Calculated properties

ZnTaO₃ (P3̄1m) | HSEsol | volume: 15.4 Å³/atom